{"formula": "Ge3SnSe2Te2", "sg": "P4mm", "case": "+1.6% uniaxial strain along [110], other dimensions held", "xc": "HSE06 hybrid DFT", "calculated minimum direct band gap [eV]": 0.674, "energy relative to the unstrained structure [meV per atom]": 3.454, "σ_uniaxial (tensile > 0) [GPa]": 2.090}
{"formula": "Li2SnF6", "sg": "R3", "xc": "HSEsol", "calculated minimum direct band gap [eV]": 8.024}
{"formula": "BiAsS3", "sg": "R3m", "case": "on the lattice of BiAsSe3", "xc": "HSE06+D3", "calculated minimum direct band gap [eV]": 1.331}
{"formula": "CaLaCuSSe2", "sg": "Cmcm", "xc": "GAM", "calculated minimum direct band gap [eV]": 1.506}